{"compound": "SrY2Si3O10", "space_group": "P21/m", "method": "r2SCAN", "formation energy [eV/atom]": -3.43}
{"compound": "SrEuNiO2Br2", "space_group": "I4mm, no. 107", "method": "r2SCAN+U", "formation energy [eV/atom]": -2.26}